crystal & space group & system & functional & ²⁷Al C$_Q$ [MHz] & Voronoi spin population of the atom [electrons] \\
\hline
α-Al$_2$O$_3$ & - & nearest-neighbor $\mathrm{La_{Al}}$–$\mathrm{Zr_{Al}}$ pair, charge -1, spin 1, about C1 symmetry, nucleus: Al with 6 O at 1.85 to 2.01 Å, 3.47 Å from the atom with the most spin & DD-PBE0 on HSE06 geometries & -6.02 & 0.003 \\
wurtzite AlN & P6$_3$mc & nearest-neighbor $\mathrm{Ge_{Al}}$–$\mathrm{V_{Al}}$ pair, charge +1, spin 3/2, about Cs symmetry, nucleus: Al with 4 N at 1.87 to 1.90 Å, 3.18 Å from the atom with the most spin, mean of 2 alike & r2SCAN on HSE06 geometries & 3.79 & -0.002 \\